DFT results

| Compound | Case | Method | Remark | Average static dielectric constant | Static dielectric constant along a | Static dielectric tensor component ε_bb | Static dielectric constant along c |
|---|---|---|---|---|---|---|---|
| SrTiO3 (perovskite, 8 f.u. cell, 7 Ca in place of Sr) | one quasi-random cell, stress-free, space group Pm, pseudocubic axes a ≤ b ≤ c, single domain at 0 K and fixed strain | r2SCAN+rVV10 with PBEsol's Born charges and ε∞ | this method missed its lab check; a very soft mode makes the permittivity uncertain along one axis; functionals disagree over twofold along one direction; functionals disagree on how polar it is; the cell is polar, so this may be a frozen ferroelectric's response; omits the quantum motion that keeps real SrTiO3 non-polar | 458 | 343 | 760 | 270 |